First-principles data

formula  symmetry  method  average volume per atom [Å³/atom]
Ba2CaLa  P4mm  DFT (r2SCAN)  53
CoMnTeO₆  P4₂nm  r²SCAN+U  10